Compound & Space group & System & Method & Remark & Smallest-magnitude principal value of the ¹⁷O hyperfine tensor [MHz] & Intermediate-magnitude principal value of the ¹⁷O hyperfine tensor [MHz] & ¹⁷O principal hyperfine coupling constant (largest in magnitude) [MHz] & Core contribution to the ¹⁷O Fermi contact term [MHz] \\
\hline
HfZrO4 & Pc & Ti on Hf's site next to interstitial H, polar orthorhombic phase, Hf and Zr in alternate (001) planes, charge -2, spin 1/2, about C1 symmetry, nucleus: O with 1 Ti at 2.13 Å, 2 Zr at 2.14 to 2.25 Å and 1 Hf at 2.23 Å, 2.13 Å from the atom with the most spin & hybrid DFT (HSE06) & - & -0.81 & 4.61 & 4.70 & 0.20 \\
α-Al2O3 & - & hafnium-zinc pair (Hf_Al–Zn_Al), charge +1, spin 1/2, about C1 symmetry, nucleus: O with 2 Al at 1.86 to 1.88 Å, 1 Hf at 2.09 Å and 1 Zn at 2.12 Å, 3.99 Å from the atom with the most spin & hybrid DFT (HSE06) & HSE06, which gave the structure, may spread the hole too far & -0.81 & -0.83 & -55.2 & 15.1 \\
monoclinic HfO2 & P2_1/c, no. 14 & lanthanum-niobium pair (La_Hf–Nb_Hf), charge -1, spin 1/2, about C1 symmetry, nucleus: O with 3 Hf at 2.07 to 2.32 Å, 1 Nb at 2.27 Å and 1 O at 2.37 Å, 2.27 Å from the atom with the most spin & hybrid DFT (HSE06) & - & 2.15 & 4.02 & -5.94 & 0.98 \\
tetragonal GeO2 & - & cadmium incorporated on the germanium sublattice (Cd_Ge), charge 0, spin 1, about D2h symmetry, nucleus: O with 3 Ge at 1.88 to 1.89 Å, 4.36 Å from the atom with the most spin, mean of 2 alike & hybrid DFT (HSE06) & - & -0.28 & -0.38 & -11.3 & 2.97 \\
MgO & Fm-3m & Ga on Mg's site next to Sc on Mg's site, charge +1, spin 1/2, about C2v symmetry, nucleus: O with 5 Mg at 2.07 to 2.13 Å and 1 Ga at 2.17 Å, 2.17 Å from the atom with the most spin, mean of 2 alike & hybrid DFT (HSE06) & this charge is never the stable one & -107 & -107 & -143 & 7.72 \\
monoclinic ZrO2 & - & niobium-hydrogen pair (Nb_Zr–H_i), charge -1, spin 1/2, about C1 symmetry, nucleus: O with 3 Zr at 2.15 to 2.20 Å, 1 H at 2.26 Å and 1 Nb at 2.26 Å, 2.26 Å from the atom with the most spin & hybrid DFT (HSE06) & - & -1.90 & 3.20 & 5.71 & -0.01 \\
hexagonal La2O3 & P-3m1, no. 164 & iron incorporated on the lanthanum sublattice (Fe_La), charge 0, spin 5/2, about C3v symmetry, nucleus: O with 1 Fe at 1.93 Å and 3 La at 2.37 Å, 1.93 Å from the atom with the most spin & hybrid DFT (HSE06) & - & -9.15 & -9.15 & -17.9 & 5.29 \\
monoclinic Ga2O3 & - & iron-magnesium pair (Fe_Ga–Mg_Ga), charge +1, spin 3/2, on the Ga site with 6 O at a mean 2.00 Å and the Ga site with 6 O at a mean 2.00 Å, about C1 symmetry, nucleus: O with 1 Fe at 1.86 Å and 2 Ga at 1.89 to 1.91 Å, 1.86 Å from the atom with the most spin & hybrid DFT (HSE06) & the ground state is unsure & 2.18 & -5.89 & -16.1 & 1.68 \\
rutile TiO2 & P4_2/mnm, no. 136 & silver incorporated on the titanium sublattice (Ag_Ti), charge 0, spin 1/2, about D2h symmetry, nucleus: O with 2 Ti at 1.92 to 2.01 Å and 1 Ag at 2.01 Å, 2.01 Å from the atom with the most spin, mean of 4 alike & hybrid DFT (HSE06) & this charge is never the stable one & -6.12 & -6.55 & -25.9 & 5.07 \\
wurtzite ZnO & P63mc & Ag on Zn's site next to In on Zn's site, charge +1, spin 1/2, about C1 symmetry, nucleus: O with 3 Zn at 1.94 to 1.99 Å and 1 Ag at 2.06 Å, 2.06 Å from the atom with the most spin & hybrid DFT (HSE06) & - & 3.75 & 4.01 & -73.3 & 21.9 \\
alpha-quartz SiO2 & - & aluminum-sulfur pair (Al_Si–S_O), charge +2, spin 1/2, about C1 symmetry, nucleus: O with 1 Si at 1.61 Å and 1 Al at 1.68 Å, 2.82 Å from the atom with the most spin & hybrid DFT (HSE06) & - & -8.09 & -8.18 & -23.9 & 3.95 \\
tetragonal SrTiO3 & - & manganese incorporated on the titanium sublattice (Mn_Ti), charge 0, spin 3/2, about C1 symmetry, nucleus: O with 1 Mn at 1.94 Å, 1 Ti at 1.94 Å and 3 Sr at 2.67 to 2.78 Å, 1.94 Å from the atom with the most spin & hybrid DFT (HSE06) & some of the distortion may be the host's own; its structure isn't quite that of the measured centre & -1.46 & -1.63 & 5.29 & -0.05 \\